{"formula": "γ-tin(IV) nitride", "xc": "PBE", "remark": "doubtful: the gap is so narrow that the bands may be inverted", "hole conductivity effective mass (directional harmonic mean) [m_0]": 0.823}
{"formula": "pretulite (scandium orthophosphate)", "case": "+1.5% strain along the [110] axis, no transverse cell relaxation", "xc": "PBEsol", "remark": "doubtful", "hole conductivity effective mass (directional harmonic mean) [m_0]": 2.561}